Relaxed structures from a DFT study of the reaction H2* + Cl* → HCl* + H* on Al/Ir-terminated IrAl(110) precovered with 7.8 Cl per nm²

They can include metastable forms and reference structures, such as a clean host or a free molecule. Learned potentials proposed many of the starting structures, and made any amorphous part.

A slab (Al32Cl8Ir32), relaxed in rev-vdW-DF2 with the first 32 atoms held:
72
Lattice="10.4141 0 0 -3.4714 9.8185 0 0 0 25" pbc="T T F"
Ir 0.868 1.227 6
Al 3.471 1.227 6
Ir 6.075 1.227 6
Al 8.678 1.227 6
Al 0 3.682 6
Ir 2.603 3.682 6
Al 5.207 3.682 6
Ir 7.81 3.682 6
Ir -0.868 6.136 6
Al 1.736 6.136 6
Ir 4.339 6.136 6
Al 6.943 6.136 6
Al -1.736 8.591 6
Ir 0.868 8.591 6
Al 3.471 8.591 6
Ir 6.075 8.591 6
Al 0 0 8.126
Ir 2.603 0 8.126
Al 5.207 0 8.126
Ir 7.81 0 8.126
Ir -0.868 2.455 8.126
Al 1.736 2.455 8.126
Ir 4.339 2.455 8.126
Al 6.943 2.455 8.126
Al -1.736 4.909 8.126
Ir 0.868 4.909 8.126
Al 3.471 4.909 8.126
Ir 6.075 4.909 8.126
Ir -2.603 7.364 8.126
Al 0 7.364 8.126
Ir 2.603 7.364 8.126
Al 5.207 7.364 8.126
Ir 0.868 1.229 10.215
Al 3.459 1.218 10.225
Ir 6.079 1.215 10.224
Al 8.689 1.232 10.232
Al 5.2 3.682 10.218
Ir 7.808 3.677 10.187
Ir 4.331 6.13 10.225
Ir -0.863 6.151 10.198
Ir 0.893 8.583 10.245
Al 3.475 8.58 10.239
Ir 6.082 8.584 10.228
Al -0.029 3.699 10.254
Ir 2.568 3.713 10.251
Al 1.729 6.142 10.272
Al 6.959 6.117 10.252
Al -1.731 8.588 10.255
Ir 2.473 0.074 12.249
Ir 4.321 2.441 12.166
Ir 9.441 2.513 12.239
Ir 6.153 4.802 12.235
Ir -2.493 7.252 12.241
Ir 4.447 9.755 12.197
Ir 0.71 4.993 12.257
Ir 2.655 7.356 12.298
Al 5.194 0.001 12.493
Al 6.933 2.423 12.489
Al 1.701 2.462 12.494
Al 5.26 7.345 12.489
Al 3.458 4.903 12.618
Al 0.027 7.4 12.583
Al 6.939 9.809 12.755
Al 8.644 4.874 13.103
Cl 6.714 0.857 14.303
Cl 1.783 4.034 14.308
Cl 5.007 4.868 14.412
Cl 6.733 7.868 14.378
Cl -0.046 9.041 14.383
Cl -0.318 1.543 14.468
Cl 2.784 7.34 14.678
Cl 8.642 4.844 15.259
